When tetragonal ordered MgInBr2.5Cl0.5 [I4/mmm] is calculated with GAM (remark: doubtful: the cell and its end members may not have kept one structure), the enthalpy of mixing ΔH_mix from the Pm-3m end members MgInCl3 and MgInBr3 is 0.406 meV atom⁻¹.